compound  case  method  remark  Hf IAO charge (ground state) [e]
amorphous SiO₂ capped with amorphous HfO₂  Hf atom (bonded to 5 O at 1.99 to 2.15 Å; 4.9 Å from the defect's centre; 0.8 Å into the amorphous HfO2 from the interface) at interstitial O (charge 0; 0.3 Å into the amorphous HfO2 from the interface) in a stack  HSE06  one small model of the interface; a lower structure may be missing  1.62
amorphous In₃GaZn₂O₈ capped with amorphous HfO₂  Hf atom (bonded to 5 O at 2.01 to 2.13 Å; 2.3 Å from the defect's centre; 1.0 Å into the amorphous HfO2 from the interface) at an O vacancy (charge 0; 0.4 Å into the amorphous HfO2 from the interface) in a stack  HSE06  one small model of the interface  1.54
HfO2/SiO2 on Si(001)  Hf atom (bonded to 7 O at 1.96 to 2.40 Å; 0.3 Å into the amorphous SiO2 from the SiO2/HfO2 interface nearest the channel's lower face) in a stack  HSE06  one small model of the interface  1.61